At the r2SCAN-D4//ωB97X-D3(BJ) level, the gas-phase DEA reaction IrH₂F + e⁻ → IrH₂⁻ + F (remark: not checked against measurements; a ground state's spin is unsure) shows a 0 K thermochemical limit for the reaction of 3.26 eV.
At the vdW-DF2 level, dimethylaminosilane on a clean rhodium (111) surface (coverage 1.01 per nm², reacted: split into SiC2H6N (on Rh) and 3 × H (on Rh), 3 Si-H bonds opened) shows a min. d(Si–Rh), adsorbate Si to surface Rh of 2.32 Å.